Calculations on IrTe6Br3 (R-3c) (gap: HSE06, wavelength: 589, thickness: 500) with PBE with spin-orbit coupling, by independent particles and with the shift to HSE06's gap, at long wavelengths yield a n(0) (IPA, with SOC) of 3.44 and a zero-frequency IPA birefringence including spin–orbit interaction of 0.362. With PBE with spin-orbit coupling, by independent particles and with the shift to HSE06's gap, at long wavelengths, we obtain for Cs2KBiBr6 (I4/m) (gap: HSE06, wavelength: 805, thickness: 500) a n(0) (IPA, with SOC) of 1.93 and a zero-frequency IPA birefringence including spin–orbit interaction of 0.010. With PBE with spin-orbit coupling, by independent particles and with the shift to HSE06's gap, at long wavelengths, we obtain for orthorhombic KY$_{2}$CuS$_{4}$ (potassium yttrium copper sulfide) (Cmcm) (gap: HSE06, wavelength: 589, thickness: 500) a n(0) (IPA, with SOC) of 2.45 and a zero-frequency IPA birefringence including spin–orbit interaction of 0.137.